Calculated properties

Q: What does optB88-vdW give for the Co_Mn defect in La2MnAuN (P4/mmm, tetragonal) (Co doping level: 25%) (remark: doubtful)?
A: The density of states within about 0.4 eV of the Fermi level is 0.885 states/eV per atom, the spin polarisation near the Fermi level is -15.18 %, the net spin moment of the cell is 4.41 μB and the largest spin moment on one atom is 2.494 μB.

Q: What does DFT-HSE06 give for Hf2ZrTiN4 (P3m1)?
A: The density of states within about 0.4 eV of the Fermi level is 0.213 states/eV per atom.

Task: estimate the DFT-r2SCAN result for the Ge_In defect in Sc3InC (R-3m, rhombohedral) (sublattice concentration 1/7).
Answer: density of states within about 0.4 eV of the Fermi level 0.236 states/eV per atom

Q: What does DFT-PBEsol give for the As_Ge defect (site 2 of 2) in Y8Ge5S (I-4, tetragonal) (sublattice concentration 1/10)?
A: The density of states within about 0.4 eV of the Fermi level is 0.676 states/eV per atom.

Q: What does N12 give for the neutral Zn_i defect in BaMgZn2Al2 (P-3m1, trigonal) (calculated in a cell of 24 atoms)?
A: The density of states within about 0.4 eV of the Fermi level is 0.450 states/eV per atom.

Task: estimate the TPSS result for Ta2NbVW2Mo2 (Cmcm, orthorhombic).
Answer: density of states within about 0.4 eV of the Fermi level 0.772 states/eV per atom

Q: What does DFT (LDA) give for the neutral V_C defect (site 1 of 2) in GeSi11C2 (Cm, monoclinic) (calculated in a cell of 28 atoms) (remark: doubtful: a label or description may not fit the structure that was computed)?
A: The density of states within about 0.4 eV of the Fermi level is 0.149 states/eV per atom.

Task: estimate the DFT-HSE06 result for the neutral O_i defect in Cr2Ti3NbN6 (P3m1, trigonal) (calculated in a cell of 48 atoms).
Answer: density of states within about 0.4 eV of the Fermi level 0.230 states/eV per atom, spin polarisation near the Fermi level -9.42 %, net spin moment of the cell 20.49 μB and largest spin moment on one atom 2.529 μB

Q: What does DFT (LDA) give for Au substituting for Pt in SrMg2PtSi (I4mm) (1 in 5)?
A: The density of states within about 0.4 eV of the Fermi level is 0.422 states/eV per atom.

Task: estimate the r2SCAN+rVV10 result for Ni substituting for Zn (site 2 of 3) in Ba2Zn4AlSn3 (C222) (1 in 12).
Answer: density of states within about 0.4 eV of the Fermi level 0.344 states/eV per atom

Task: estimate the DFT-PBEsol result for the S_B defect in hexagonal niobium diboride (sublattice concentration 1/16).
Answer: density of states within about 0.4 eV of the Fermi level 0.403 states/eV per atom

Task: estimate the WC result for the neutral Ti_Nb defect in Ti2Nb2C3 (P-1, triclinic) (calculated in a cell of 28 atoms).
Answer: density of states within about 0.4 eV of the Fermi level 0.403 states/eV per atom

Task: estimate the MS-B86bl result for the Zr_Hf defect in hafnium diantimonide (P4/nmm, tetragonal) (sublattice concentration 1/8).
Answer: density of states within about 0.4 eV of the Fermi level 0.343 states/eV per atom

Task: estimate the vdW-DF3-opt1 result for the Sn_Si defect in NiSiP2 (P3m1, trigonal) (Sn doping level: 11.1%).
Answer: density of states within about 0.4 eV of the Fermi level 0.377 states/eV per atom

Task: estimate the HISS result for TiNbMo6 (Amm2, orthorhombic).
Answer: density of states within about 0.4 eV of the Fermi level 0.534 states/eV per atom

Task: estimate the DFT (LDA) result for the O_N defect in MgTaN2 (I4_1/amd, tetragonal) (sublattice concentration 1/16).
Answer: density of states within about 0.4 eV of the Fermi level 0.185 states/eV per atom